Computed values

compound  space group  system  theory  remark  result
ZnCdBa2O2S2  P3m1, no. 156  -  HISS  -  calculated band gap 3.71 eV
Au2Nb  P6/mmm, no. 191  Sb_Nb, 16.7% Sb  DFT-PBEsol  -  DOS within ~0.4 eV of EF 0.457 states/eV per atom
SnInAu2Ba(1 0 0) surface  I-4m2, no. 119  6.9 Å film  DFT (LDA)  doubtful  DOS within ~0.2 eV of EF 0.619 states/eV per atom
EuPdGe3  I4mm  (100) surface, 6.6 Å film  DFT-HSE06  -  DOS within ~0.2 eV of EF 0.350 states/eV per atom; spin polarization near the Fermi level 4.25 %; max. atomic spin moment ms 6.963 μ_B
Ir3TiCa2  P63/mmc, no. 194  neutral Ca_Ir, 36-atom cell  DFT-r2SCAN  -  average outward relaxation of the first-neighbor shell around the defect 0.125 Å; maximum host-atom displacement 0.286 Å
NiTiGe2(1 0 0) surface  P4/nmm, no. 129  5.5 Å film  HSE03  -  electron work function 4.53 eV
CuPdBr6  C2/m, no. 12  -  r2SCAN+rVV10  -  calculated band gap 0.22 eV
Al3Ga5P5As3  P1, no. 1  neutral Al_Ga (site 4 of 5), 32-atom cell  DFT-HSE06  -  calculated widest DOS gap near the Fermi level EF 1.155 eV; calculated gap between the highest occupied and lowest unoccupied levels 1.155 eV